DFT results

orthorhombic La$_2$IrPt (Amm2) | r2SCAN | ρλ product along the least favorable axis: 19.0 ×10⁻¹⁶ Ω m²
rhombohedral Ba$_4$Pd$_3$NbO$_{12}$ (R$\bar{3}$m) | r2SCAN | 5d-projected local density of states at the Fermi level per eV per barium atom: 0.021 | 4d-projected local density of states at the Fermi level per eV per palladium atom: 0.51 | 4d-projected local density of states at the Fermi level per eV per niobium atom: 0.18 | 2p-projected local density of states at the Fermi level per eV per oxygen atom: 0.12